Simulation summary

OsSnS in Pmn21, #31
functional: HSE06@PBE
calculated smallest direct gap: 1.542 eV

Ge7Se6Te in C2/m, at 4.5 GPa
functional: PBEsol+SOC
remark: doubtful: the gap is so narrow that the bands may be crossed or inverted
calculated smallest direct gap: 0.105 eV

NiGeAs in F-43m, #216
functional: LDA
lattice constant a: 5.689 Å
density: 7.442 g/cm³
mean distance to the nearest neighbour: 2.463 Å

Cd2MgS3 in P3m1
functional: GW (G₀W₀@LDA)
calculated smallest direct gap: 2.727 eV